Zn2SnO4 (P4122), interstitial F by r2SCAN -> fluorine Bader net charge at a total defect charge of -1 -0.79 e
ferroelectric LN (#161), F in an interstitial position (F_i) by r2SCAN (remark: this charge state isn't settled) -> fluorine Bader net charge at a total defect charge of +7 -0.77 e, fluorine Bader net charge at a total defect charge of +6 -0.78 e, fluorine Bader net charge at a total defect charge of +4 -0.78 e, fluorine Bader net charge at a total defect charge of -1 -0.77 e, fluorine Bader net charge at a total defect charge of -2 -0.77 e